Simulation summary

| Crystal | Space group | Case | Method | Remark | Result |
|---|---|---|---|---|---|
| GeSb2Se4 | Cm | - | r2SCAN+rVV10 | - | cell parameter a 6.904 Å; b-axis lattice constant 3.988 Å; c-axis lattice parameter 13.41 Å; mass per unit volume 5.770 g/cm^3; average nearest-neighbor distance ⟨dNN⟩ 2.767 Å; average nearest-neighbor distance around Sb (CN = 6) 2.886 Å |
| ScGa3Al2N6 | P-4m2 | neutral vacant nitrogen site (Va_N) (site 2 of 3), 48-atom host supercell | HSE06 | doubtful: the run may have ended in a false, metastable or unconverged electronic or spin state | computed largest gap near EF 2.538 eV; total spin magnetic moment of the cell 0.000 μ_B; max. atomic spin moment ms 0.000 μ_B |
| La3Ti4O12 | Amm2 | neutral vacant lanthanum site (Va_La) (site 3 of 3), 38-atom host supercell | OFR2 | - | electronic DOS in a window of about ±0.4 eV centered on the Fermi energy 0.438 states/eV per atom |
| TiPt6In | P4/mmm | neutral N interstitial, 32-atom cell, from the pure elements | vdW-DF2 | doubtful: it includes the strain energy of another functional's geometry | E_f 3.76 eV |
| Sc2IrO6 | P42/mnm | neutral scandium antisite on the iridium site (Sc_Ir), 36 atoms per supercell, pure elements as reference | r2SCAN+rVV10 | - | E_f -4.79 eV |
| NiPtBi2O8 | P2/m | neutral nickel antisite on the bismuth site (Ni_Bi), 24-atom host supercell | r²SCAN | - | mean outward displacement of first-shell atoms from the defect site -0.092 Å; max. displacement of host atoms 0.161 Å |
| Pd4Ag5(001) surface | I4/mmm | 7.9-Å-thick slab | LDA | doubtful | electronic DOS in a window of about ±0.2 eV centered on the Fermi energy 0.540 states/eV per atom |
| Fe5B2Si | I4/mcm | platinum-for-silicon substitution (Pt_Si), 1/4 substitution | HSE06 | - | substitution energy E_sub 1.15 eV |
| Ca5Zn4Ge | P4/mmm | - | LDA | - | electronic DOS in a window of about ±0.2 eV centered on the Fermi energy 0.670 states/eV per atom |
| Y4SnPTe2 | P2/m | neutral vacant tin site (Va_Sn), 32 atoms per supercell, pure elements as reference | LDA | doubtful: it includes the strain energy of another functional's geometry | E_f 2.83 eV |
| HgZn7S7Te | Pm | - | HSE06 | doubtful: it includes the strain energy of another functional's geometry | E_form -0.77 eV atom⁻¹ |
| nickel(II) orthosilicate | Fd-3m | beryllium-for-nickel substitution (Be_Ni), 25% Be doping | PBEsol+DMFT | - | largest persistent d-electron local moment in the paramagnet 1.876 μ_B; maximum instantaneous local moment of a d shell 1.908 μ_B |